When a C atom (in C2H4O; bonded to H, O and C, and to O of the surface) of reacted MeCHO (inserted into a surface Si-O bond) on amorphous SiO2 with 4.1 OH per nm² (coverage 0.69 per nm²) is calculated with HSE06 ΔSCF on r2SCAN+rVV10 geometries (remark: not checked against measurements; one small patch, and a learned potential made the glass; the surface is metastable, as it has a lower form; other products may be lower), the core-level C 1s binding-energy shift (relative to C bonded to H, O and C in gaseous MeCHO) is 0.06 eV.